We ran PBEsol on a sheet of SnSe and found that its CBM depth below vacuum is 3.5 eV. We ran r²SCAN on a sheet of HfS2 and found that its CBM depth below vacuum is 5.1 eV. We ran LDA on a sheet of Sb2S3 (uniaxial ε = +1.2% along the shortest lattice translation) and found that its CBM depth below vacuum is 5.2 eV. We ran PW91+SOC on a sheet of GeS and found that its CBM depth below vacuum is 3.4 eV.